Task: estimate the r2SCAN+D3(BJ) result for the (110) surface of Zr4AuIn3 [P4/mmm] (11.0 Å film).
Answer: γ_surf 1.67 J/m2

Task: estimate the PET-OMAD-S (machine-learned potential) result for the (111) surface of RhIn2 [Fm-3m, #225] (7.2 Å slab).
Answer: γ_surf 0.87 J/m2

Task: estimate the TM result for the (100) surface of Na4InBr5 [I4/m, #87] (19.2 Å slab) (remark: doubtful: it includes the strain energy of another functional's geometry).
Answer: γ_surf 0.22 J/m2

Task: estimate the HSE06 result for the (100) surface of Rb2AgAuH6 [I4/mmm, #139] (5.8 Å slab).
Answer: γ_surf 0.14 J/m2

Q: What does PET-MAD-S 1.6 (machine-learned potential) give for the (010) surface of HfNb2MoC4 [C2/m, #12] (4.7 Å slab)?
A: The γ_surf is 3.44 J/m2.

Task: estimate the r2SCAN result for the (010) surface of hafnium germanate [Cmmm, #65] (13.3 Å slab).
Answer: γ_surf 1.33 J/m2

Q: What does SevenNet-l3i5 (machine-learned potential) give for the (100) surface of indium bismuthide [P4/nmm, #129] (9.8 Å slab)?
A: The γ_surf is 0.27 J/m2.

Q: What does r2SCAN-L give for the (110) surface of Ta3MnRu2 [P4/mmm, #123] (8.6 Å slab) (remark: doubtful: it includes the strain energy of another functional's geometry)?
A: The γ_surf is 2.44 J/m2.

Q: What does r2SCAN+rVV10 give for the (100) surface of BaPdO3 [C2/m] (9.7 Å film)?
A: The γ_surf is 0.68 J/m2.

Task: estimate the PBEsol result for the (11-20) surface of ZrCuGa [P-6m2, #187] (4.1 Å slab).
Answer: γ_surf 1.92 J/m2

Task: estimate the HSE06 result for the (0001) surface of Ba3SrPt3 [R-3, #148] (12.0 Å slab) (remark: doubtful: it includes the strain energy of another functional's geometry).
Answer: γ_surf 0.35 J/m2

Q: What does LDA give for the (10-10) surface of cesium dibromoiodide [R-3m, #166] (7.4 Å slab) (remark: doubtful: it includes the strain energy of another functional's geometry)?
A: The γ_surf is 0.14 J/m2.

Task: estimate the HSE06 result for the (100) surface of HfNi2B2 [I4/mmm, #139] (6.8 Å slab) (remark: doubtful: it includes the strain energy of another functional's geometry).
Answer: γ_surf 3.29 J/m2

Task: estimate the HSE06 result for the (0001) surface of Ag3ZnIn3 [P63/mmc, #194] (11.1 Å slab) (remark: doubtful: it includes the strain energy of another functional's geometry).
Answer: γ_surf 0.69 J/m2

Q: What does PBEsol give for the (101) surface of CaCl2 [P42/mnm] (13.9 Å film) (remark: doubtful: the cells may differ in a second way, such as a distortion that only some of them made, so their differences needn't come from the stated change)?
A: The γ_surf is 0.32 J/m2.

Q: What does r2SCAN give for the (010) surface of ordered Cd0.4Zn0.6S [Cm, #8] (5.8 Å slab)?
A: The γ_surf is 0.52 J/m2.

Task: estimate the SevenNet-l3i5 (machine-learned potential) result for the (010) surface of Co2Pd6Ni [Fmmm, #69] (11.1 Å slab).
Answer: γ_surf 1.21 J/m2

Q: What does MACE-MPA-0+D3(BJ) (machine-learned potential) give for the (110) surface of MgCdTe2 [Pmc21] (7.9 Å film)?
A: The γ_surf is 0.35 J/m2.

Q: What does EAM (force field) give for the (110) surface of CoNiCuAl [F-43m, #216] (6.0 Å slab)?
A: The γ_surf is 1.53 J/m2.

Q: What does HSEsol give for the (110) surface of Sc4PdIn3 [P4/mmm] (11.6 Å film) (remark: doubtful: it includes the strain energy of another functional's geometry)?
A: The γ_surf is 1.20 J/m2.

Task: estimate the r2SCAN result for the (100) surface of MgNiSi [P4/nmm, #129] (9.6 Å slab).
Answer: γ_surf 1.34 J/m2

Task: estimate the PBEsol result for the (101) surface of Au2Zn2In [I4/mmm, #139] (10.7 Å slab).
Answer: γ_surf 0.93 J/m2

Q: What does HSE06 give for the (110) surface of La2O [P4/mmm] (12.8 Å film) (remark: doubtful: it includes the strain energy of another functional's geometry)?
A: The γ_surf is 0.60 J/m2.

Task: estimate the MACE-MPA-0 (machine-learned potential) result for the (110) surface of SrMg2Y [P4/mmm] (13.9 Å film).
Answer: γ_surf 0.58 J/m2